Task: estimate the transition-state theory on r²SCAN+rVV10 (no better than guessing on published processes) result for the initial uptake of tricarbonyl(cycloheptatriene)molybdenum after the inhibitor (dimethylamino)trimethylsilane (100 Pa; a layer with a one-molecule gap in each cell wherever it stays) on adsorbate-free TiN(100) paired with non-crystalline SiO2 bearing 4.1 OH per square nanometre (precursor partial pressure 10 Pa) (remark: this method missed its lab check on sticking probabilities; first steps on ideal surfaces, not a film's selectivity; one patch of a glass that a learned potential made; the limits are for a further step that takes 1 s or no time; the slab has a lower form; this approach missed its lab check on selectivity; uptake on SiO2 is rough; uptake on TiN(100) may be too high).
Answer: lower limit of the base-10 logarithm of the rate of uptake on TiN(100) relative to that on SiO2 at 150 °C 13.4, lower limit of the base-10 logarithm of the rate of uptake on TiN(100) relative to that on SiO2 at 250 °C 11.9, upper estimate of the log10 relative uptake rate, TiN (100) versus SiO2, at 150 °C 16.3 and upper estimate of the log10 relative uptake rate, TiN (100) versus SiO2, at 250 °C 16.6